Calculated properties

crystal; system; functional; remark; Δμ_z per cell at the TS relative to the surface before reaction (z along the outward normal) [e Å]
(101) face of α-cristobalite (SiO2) bearing 4.9 single silanols (≡Si–OH) per square nanometre; "reaction O-Zr(NEtMe)3* + H → O-Zr(NEtMe)2(NMeCHMe)* + H2 (hydrogen abstraction by a radical; following O-H* + Zr(NEtMe)4 → O-Zr(NEtMe)3* + HNEtMe; the grafted Zr is bonded to one O and one OH of the surface), 1.63 nm² cell"; r2SCAN+rVV10; the saddle may be that of another motion; -0.06